Calculated properties

We ran HSE12s on tetragonal Ag1 Ba2 Sb4 Zn3 [P-4m2] (remark: doubtful) and found that its electronic density of states near the Fermi level (within about 0.4 eV) is 0.238 states/eV per atom.
We ran DFT-HSE06 on rhombohedral Mo1 Ta2 W2 [R-3m] and found that its electronic density of states near the Fermi level (within about 0.2 eV) is 0.467 states/eV per atom.
We ran DFT-PBEsol on a substitutional Ir atom (IrPt) in Pt (1 in 27) and found that its substitutional energy is 0.3 eV.
When Zr replacing Ca (ZrCa) in orthorhombic Ag2 Ca1 In2 [Fmmm] (1 in 6) is calculated with DFT-PBEsol, the substitutional energy is 1.5 eV.
When Zn substituting for In in a sheet of InGaTe2 (1 in 9) is calculated with DFT-PBEsol (remark: doubtful), the total magnetization of the cell is 0.500 μ_B and the maximum spin magnetic moment on a single atom is 0.044 μ_B.
We ran DFT-PBEsol on the (100) tetragonal Ag2 Cl3 Na1 surface [I4/mmm] (3.9 Å film) and found that its ionization potential is 5.8 eV.
We ran HSEsol on the (100) tetragonal Au1 Br4 Cl2 Cs2 Cu1 surface [I4/mmm] (7.5 Å film) and found that its electron affinity (EA) is 4.8 eV.
When a neutral Ge interstitial in Ge7SSe5Te [Cm] (42-atom cell) is calculated with DFT-PBEsol, the calculated highest occupied to lowest unoccupied eigenvalue gap is 0.000 eV.
We ran DFT-r2SCAN on Ba substituting for La in Rb2LaOsO6 [Fm-3m] (1 in 4) and found that its electronic density of states near the Fermi level (within about 0.4 eV) is 0.410 states/eV per atom.
When tetragonal Al1 Cu2 Te4 Zn1 [I-42m] is calculated with DFT-HSE06, the electronic density of states near the Fermi level (within about 0.4 eV) is 0.382 states/eV per atom.
When the (100) monoclinic Au4 Cu3 In1 Sn4 surface [C2/m] (13.2 Å film) is calculated with DFT-PBEsol, the electronic density of states near the Fermi level (within about 0.2 eV) is 0.367 states/eV per atom.
We ran DFT (LDA) on the (10-10) hexagonal Ca1 Ge3 V1 surface [P6$_{3}$/mmc] (10.6 Å film) (remark: doubtful: it includes the strain energy of another functional's geometry) and found that its specific surface energy is 1.2 J m-2.
We ran DFT-r2SCAN on the (100) orthorhombic Hf2 Nb1 O8 Ti1 surface [Cmmm] (10.1 Å film) and found that its E$_{vac}$ − E$_{F}$ is 5.0 eV.
When Zr replacing In (ZrIn) in β-InSe (1 in 16) is calculated with HSE06+D3(BJ), the calculated highest occupied to lowest unoccupied eigenvalue gap is 0.000 eV.
We ran GAM on the (100) surface of CdSnWO6 [P42nm] (9.7 Å film) and found that its calculated bandgap is 2.4 eV.
We ran r2SCAN+SOC on the (100) tetragonal Br1 Cl3 Cs2 Sn1 surface [I4mm] (11.0 Å film) (remark: doubtful: it includes the strain energy of another functional's geometry) and found that its specific surface energy is 0.1 J m-2.
When Mo replacing Ta (MoTa) in trigonal Ge1 Ta1 W1 [P31m] (1 in 9) is calculated with DFT-r2SCAN, the substitutional energy is 0.9 eV.
We ran DFT-r2SCAN on a neutral I vacancy (VI) (6-fold site) in tetragonal ordered Cs$_{0.5}$Li$_{0.5}$I [P4/nmm] (64-atom cell, from the pure elements) and found that its energy of formation is 4.0 eV.
When Cu substituting for Pd in Pd [Fm-3m] (1 in 27) is calculated with DFT-PBEsol, the electronic density of states near the Fermi level (within about 0.4 eV) is 1.668 states/eV per atom.
When a neutral Rh vacancy (VRh) (site 3 of 3) in tetragonal Ni2 Rh5 [I4/mmm] (35-atom cell) is calculated with DFT-PBEsol, the mean outward relaxation of the nearest neighbours around the defect is -0.034 Å and the largest displacement magnitude among host-lattice atoms is 0.045 Å.
We ran DFT-r2SCAN on a free-standing 2D crystal of monoclinic S6 Ti1 Zr2 [C2/m] (2 layers) and found that its ionization potential is 6.5 eV.
When As replacing Sb (AsSb) (4-fold site) in cubic Ru9 Sb8 Zn7 [Fm-3m] (1 in 8) is calculated with PET-MAD-S 1.6 (machine-learned potential), the substitutional energy is 0.0 eV.
We ran DFT-PBEsol on Pt replacing Ir (PtIr) (9-fold site) in tetragonal Ir5 Sn7 [I4mm] (1 in 15) and found that its substitutional energy is -0.4 eV.
We ran GW (G0W0@r2SCAN) on N replacing O (NO) (next to 1 Ge and 2 Ti) in orthorhombic Ge1 O4 Ti1 [Pmmm] (1 in 24) and found that its calculated largest spacing between adjacent energy levels near the Fermi level is 2.325 eV and its calculated highest occupied to lowest unoccupied eigenvalue gap is 2.325 eV.
We ran DFT-r2SCAN on the (110) cubic Co1 Hf1 In1 Ni1 surface [F-43m] (4.4 Å film) (remark: doubtful) and found that its specific surface energy is 1.8 J m-2.
We ran DFT-PBEsol on the (101) tetragonal Fe5 Ir1 surface [P4/mmm] (8.0 Å film) and found that its specific surface energy is 2.9 J m-2.
We ran r2SCAN+D3(BJ) on In replacing Sn (InSn) (site 1 of 2) in triclinic Se10 Sn3 Ta2 [P-1] (1 in 6) and found that its unit-cell parameter a is 3.690 Å, its lattice constant b is 7.225 Å, its length of lattice vector c is 14.45 Å, its average distance from the impurity site to the 6 nearest atoms is 2.744 Å and its relative variation of the volume per atom is 0.158 %.
When AgCuIn2Se2Te2 [C2] is calculated with HISS, the calculated largest spacing between adjacent energy levels near the Fermi level is 1.261 eV and the calculated highest occupied to lowest unoccupied eigenvalue gap is 1.261 eV.
We ran GLLB-SC on a free-standing 2D crystal of monoclinic Hf1 Pt2 S2 Se4 [C2/m] (1 layer) and found that its calculated E$_{g}$ (direct) is 1.861 eV.
We ran BLYP on neutral antisite S on the Pd sublattice (SPd) in cubic Ag2 Pd3 S1 [P4$_{1}$32] (24-atom cell) and found that its electronic density of states near the Fermi level (within about 0.4 eV) is 0.331 states/eV per atom.
When As replacing S (AsS) (site 2 of 2) in monoclinic B1 S3 Tl3 [P2$_{1}$/m] (1 in 12) is calculated with DFT (LDA), the calculated largest spacing between adjacent energy levels near the Fermi level is 0.410 eV and the calculated highest occupied to lowest unoccupied eigenvalue gap is 0.000 eV.
We ran DFT-r2SCAN on tetragonal Na2 Se4 Si1 Zn1 [I-4] and found that its CBM effective mass is 0.24 m_e.